First-principles data

## a-SiO₂ (F coverage: 4.1 nm⁻²), reaction SiMe3(NMe2) → SiMe3* + NMe2* (opening one of the surface's Si-O bonds; SiMe3(NMe2) = (dimethylamino)trimethylsilane), 1.45 nm² periodic slab model
rev-vdW-DF2//r2SCAN+rVV10 results
remark: r2SCAN+rVV10 missed its lab check on barriers; an unconfirmed saddle; one patch of a glass that a learned potential made; the slab has a lower form
activation barrier relative to the adsorbed state: 1.03 eV
E_TS − E(separated reactants): 0.45 eV

## bare Si(001)-2×1 surface, reaction H2S(g) → SH* + H* (dissociative adsorption) at the two atoms of one dimer (bare Si and bare Si), 2.36 nm² simulation cell
HSE06-D3(BJ)//r2SCAN+rVV10 results
remark: r2SCAN+rVV10 missed its lab check on barriers
E_a from the adsorbed state: 0.24 eV
saddle-point energy relative to the separated reactants: -0.85 eV
reverse activation energy: 1.80 eV

## amorphous Si₃N₄ with 4.3 NH₂ and 4.3 NH per 100 Å² of surface, reaction [C2H3O2]* + Hf(NEtMe)4 → NEtMe* + [C2H3O2]Hf(NEtMe)3 (Hf(NEtMe)4 = tetrakis(ethylmethylamido)hafnium) at a full inhibitor layer of acetic acid (bound by AcOH + NH2* → C2H3O2* + NH3; 4.3 per nm²), less one molecule per cell,, 1.16 nm² periodic slab model
optB88-vdW//r2SCAN+rVV10 results
remark: not checked against measurements; crowded by its periodic images; from a constrained structure, not a true saddle; its edge-sharing tetrahedra may be unusually reactive; one patch of a glass that a learned potential made; the slab has a lower form
activation barrier relative to the adsorbed state: 2.09 eV